DFT results

## MgHgS2 [Cm]
PET-OMat-S (machine-learned potential) results
remark: without LO-TO splitting
highest zone-center phonon: 335 cm⁻¹

## Ba$_{2}$Cs$_{2}$PAs [No. 99]
DFT-PBEsol results
calculated smallest direct gap: 0.924 eV